Calculated properties

| Compound | System | Theory | Remark | Result |
|---|---|---|---|---|
| In-Ga-O in the amorphous phase (In:Ga at. ratio 3:1) | O atom (bonded to 3 In and 1 Ga; 3.95 Å from the defect) at interstitial H (charge -1; as H on metal; nearest metals In at 1.8 Å, In at 1.9 Å, Ga at 2.8 Å, Ga at 3.2 Å and In at 3.5 Å) | HSE06 on r2SCAN geometries | such values missed their lab check; a learned potential made the glass; usually not the lowest form at this charge | quadrupole coupling C_Q of ¹⁷O 2.55 MHz |
| InGaZnO4 quenched into the amorphous state at 270 K ps⁻¹ | O atom (of a hydroxyl; neighbours Ga at 1.85 Å (which has 4 O), Ga at 1.99 Å (5 O); H at 0.982 Å; 0.98 Å from the defect) at interstitial H (charge +1; as a hydroxyl; nearest metals Ga at 2.3 Å, Zn at 2.5 Å, Zn at 2.6 Å, Ga at 2.6 Å and Zn at 2.8 Å) | LAK on r2SCAN geometries | such values missed their lab check; a learned potential made the glass; includes a lasting rearrangement of the glass | quadrupole coupling C_Q of ¹⁷O 6.04 MHz; field-gradient asymmetry η 0.65 |
| In-Ga-Zn oxide (amorphous, 4:1:1 metal atomic ratio) | O atom (bonded to 3 In and 1 Ga at 1.90 to 2.30 Å), pristine, quenched model 4 | HSE06 on r2SCAN geometries | such values missed their lab check; a learned potential made the glass | quadrupole coupling C_Q of ¹⁷O 2.07 MHz |
| In-Ga-Zn oxide (amorphous, 2:3:1 metal atomic ratio) | O atom (bonded to 3 In; to 3 In and 1 Ga without the defect; 1.65 Å from the defect) at interstitial H (charge -1; as a hydroxyl; nearest metals Ga at 2.5 Å, Ga at 2.7 Å, In at 2.8 Å, In at 3.0 Å and Ga at 3.2 Å) | r2SCAN | such values missed their lab check; a learned potential made the glass; it may ionize in a larger cell; metals trap two of the electrons, and in HSE06 such forms are almost never as stable as charge +1 | quadrupole coupling C_Q of ¹⁷O 2.70 MHz; field-gradient asymmetry η 0.54 |